First-principles data

Compound	Case	Method	Remark	Result
Si0.5Ge0.5(100) surface in which each Si–Ge dimer has OH on Si and H on Ge, with the OH alternating between the two sides of the row	reaction O-[C3H9Si]* + MoCl5 → O-MoCl4* + [C3H9Si]Cl at a full inhibitor layer of (dimethylamino)trimethylsilane (bound by SiMe3(NMe2) + H* → SiC3H9* + C2H7N; 3.3 per nm²), 1.22 nm² cell, gas at 10 Pa	transition-state theory on r2SCAN+rVV10	not checked against measurements; a higher saddle may lie on the way; an electron may have moved between the precursor and the surface; from a constrained structure, not a true saddle; one random arrangement of the alloy; with estimated vibrations	Arrhenius activation energy for reaction from the adsorbed state (400 °C) 3.83 eV; lg(A/s⁻¹) for the forward reaction of the adsorbed reactant, T = 400 °C 12.8; log10 k_fwd (k_fwd in s⁻¹, adsorbed reactant) at 400 °C -15.9; log10 of the probability of reaction per gas-surface collision at 400 °C -27.9
wurtzite CoO(0001) with 5.7 bridging OH per nm² (a model of native cobalt oxide)	reaction O-H* + SiMe2(NMe2)2 → O-SiMe2(NMe2)* + HNMe2 (SiMe2(NMe2)2 = bis(dimethylamino)dimethylsilane), 1.40 nm² cell, gas at 10 Pa	transition-state theory on optB88-vdW//r2SCAN+rVV10	r2SCAN+rVV10 missed its lab check on sticking probabilities; a lower path may exist; includes a rearrangement of the surface; this method nearly closes the oxide's gap; with estimated vibrations	Arrhenius activation energy for reaction from the adsorbed state (250 °C) 0.81 eV; log10 k_fwd (k_fwd in s⁻¹, adsorbed reactant) at 250 °C 7.0
clean Ru(0001)	reaction HfCl4 → HfCl3* + Cl* at a full inhibitor layer of 1-hexene (bound by BuCHCH2 → C6H11* + ½ H2; 4.4 per nm²), less one molecule per cell,, 1.57 nm² cell, gas at 10 Pa	transition-state theory on rev-vdW-DF2//r2SCAN+rVV10	not checked against measurements; from a constrained structure, not a true saddle; the inhibitors move aside, over an unknown barrier; the top may be a constrained point on the way into the layer; with estimated vibrations	Arrhenius activation energy for reaction from the adsorbed state (250 °C) 0.66 eV; log10 k_fwd (k_fwd in s⁻¹, adsorbed reactant) at 250 °C 6.0; log10 of the reverse rate constant in s⁻¹ at 250 °C 3.3; log10 of the one-way (forward) rate per site in s⁻¹ at 250 °C, with no reverse reaction -1.7
hydroxylated rutile SnO2(110) with terminal and bridging OH at 4.7 and 4.7 per nm² respectively	reaction O-H* + RuO4 → O-RuO3(OH)*, 1.29 nm² cell, gas at 10 Pa	transition-state theory on HSE06-D3(BJ)//r2SCAN+rVV10	r2SCAN+rVV10 missed its lab check on sticking probabilities; sensitive to the slab's thickness	Arrhenius activation energy for reaction from the adsorbed state (250 °C) 1.19 eV; log10 k_fwd (k_fwd in s⁻¹, adsorbed reactant) at 250 °C -0.5; log10 of the one-way (forward) rate per site in s⁻¹ at 250 °C, with no reverse reaction -7.7
clean (100)-oriented TiN surface	reaction C4H10O3P* + H2O → BuPO3H2 + OH* at a full inhibitor layer of butylphosphonic acid (bound by BuPO3H2 → PC4H10O3* + ½ H2; 5.6 per nm²), 1.78 nm² cell, gas at 10 Pa	transition-state theory on rev-vdW-DF2//r2SCAN+rVV10	r2SCAN+rVV10 missed its lab check on layers' densities and losses; a higher saddle may lie on the way; its electronic state is in doubt	Arrhenius activation energy for reaction from the adsorbed state (250 °C) 1.70 eV; log10 k_fwd (k_fwd in s⁻¹, adsorbed reactant) at 250 °C -6.4
hexagonal La2O3(0001) surface with a hydroxyl density of 10.0 OH/nm²	reaction [C4H9S]* + Ru(EtCp)2 → EtCp* + [C4H9S]Ru(EtCp) (Ru(EtCp)2 = bis(ethylcyclopentadienyl)ruthenium) at a full inhibitor layer of butanethiol (bound by BuSH + OH* → C4H9S* + H2O; 5.8 per nm²), 1.20 nm² cell, gas at 10 Pa	transition-state theory on optB88-vdW//r2SCAN+rVV10	not checked against measurements; crowded by its periodic images; from a constrained structure, not a true saddle; the slab has a lower form; the surface has many forms, and lower ones may exist; with estimated vibrations	Arrhenius activation energy for reaction from the adsorbed state (250 °C) 10.66 eV; log10 k_fwd (k_fwd in s⁻¹, adsorbed reactant) at 250 °C -89.9
silicon (100)-(2×1) surface in which every dimer carries one NH2 group and one hydrogen atom (NH2 always on the same side of the row)	reaction Ru(tmm)(CO)3 → Ru(tmm)(CO)2* + CO (Ru(tmm)(CO)3 = tricarbonyl(trimethylenemethane)ruthenium), 1.18 nm² cell, gas at 10 Pa	transition-state theory on optB88-vdW//r2SCAN+rVV10	r2SCAN+rVV10 missed its lab check on sticking probabilities	Arrhenius activation energy for reaction from the adsorbed state (250 °C) 1.60 eV; log10 k_fwd (k_fwd in s⁻¹, adsorbed reactant) at 250 °C -2.3; log10 of the reverse rate constant in s⁻¹ at 250 °C 4.7; log10 of the probability of reaction per gas-surface collision at 250 °C -14.3
(0001) face of beta-Si3N4 carrying 6.0 silicon-hydrogen bonds and 6.0 NH groups per square nanometre	reaction Si-H* + MoF6 → Si-F* + MoHF5, 1.50 nm² cell, gas at 10 Pa	transition-state theory on optB88-vdW//r2SCAN+rVV10	r2SCAN+rVV10 missed its lab check on sticking probabilities; includes a rearrangement of the surface; the adsorbed molecule has a nearly broken bond	Arrhenius activation energy for reaction from the adsorbed state (250 °C) 1.65 eV; log10 k_fwd (k_fwd in s⁻¹, adsorbed reactant) at 250 °C -4.5
amorphous SiO2 with 4.1 F per nm²	reaction F* + MoOCl4 → Cl* + MoOFCl3, 1.45 nm² cell, gas at 10 Pa	transition-state theory on rev-vdW-DF2//r2SCAN+rVV10	this method missed its lab check on sticking probabilities; a higher saddle may lie on the way; one patch of a glass that a learned potential made; the slab has a lower form	Arrhenius activation energy for reaction from the adsorbed state (250 °C) 1.20 eV; log10 k_fwd (k_fwd in s⁻¹, adsorbed reactant) at 250 °C 0.5; log10 of the reverse rate constant in s⁻¹ at 250 °C 6.2; log10 of the probability of reaction per gas-surface collision at 250 °C -12.2
clean Cu(111)	reaction TiBr4 → TiBr3* + Br* at a full inhibitor layer of butanethiol (bound by BuSH → C4H9S* + ½ H2; 6.1 per nm²), 1.48 nm² cell, gas at 10 Pa	transition-state theory on rev-vdW-DF2//r2SCAN+rVV10	not checked against measurements; an inhibitor lifts off the surface, over an unknown barrier; from a constrained structure, not a true saddle; includes a rearrangement of the surface; the inhibitors move aside, over an unknown barrier; the top may be a constrained point on the way into the layer; with estimated vibrations	Arrhenius activation energy for reaction from the adsorbed state (400 °C) 2.46 eV; log10 k_fwd (k_fwd in s⁻¹, adsorbed reactant) at 400 °C -6.2; log10 of the probability of reaction per gas-surface collision at 400 °C -20.3
(110)-oriented Mo with a (2×1) superstructure of O in threefold hollows (one O per two surface Mo atoms)	reaction [C4H9S]* + HfCl4 → Cl* + [C4H9S]HfCl3* at a full inhibitor layer of butanethiol (bound by BuSH → C4H9S* + ½ H2; 5.0 per nm²), less one molecule per cell,, 1.82 nm² cell, gas at 10 Pa	transition-state theory on r2SCAN+rVV10	not checked against measurements; from a constrained structure, not a true saddle; the reference layer relaxed to a lower form; the top may be a constrained point on the way into the layer; with estimated vibrations	Arrhenius activation energy for reaction from the adsorbed state (250 °C) 0.34 eV; lg(A/s⁻¹) for the forward reaction of the adsorbed reactant, T = 250 °C 12.1; log10 k_fwd (k_fwd in s⁻¹, adsorbed reactant) at 250 °C 8.8; log10 of the reverse rate constant in s⁻¹ at 250 °C -1.5; log10 of the one-way (forward) rate per site in s⁻¹ at 250 °C, with no reverse reaction -0.4
amorphous WO3 with 4.1 OH per nm² (a model of tungsten's native oxide), carrying the product of Ru(PhEt)(Et-chd) → Ru(PhEt)* + Et-chd	reaction Ru(PhEt)* + H2 → Ru(H2)* + PhEt, 1.46 nm² cell, gas at 10 Pa	transition-state theory on rev-vdW-DF2//r2SCAN+rVV10	not checked against measurements; a lower path may exist; a spin crossing wasn't calculated; its electronic state is in doubt; one patch of a glass that a learned potential made; the precursor's own reaction is doubtful; the products lie above the transition state; the saddle covers only an earlier part of the step	Arrhenius activation energy for reaction from the adsorbed state (250 °C) 0.44 eV; log10 k_fwd (k_fwd in s⁻¹, adsorbed reactant) at 250 °C 8.2; log10 of the probability of reaction per gas-surface collision at 250 °C -17.7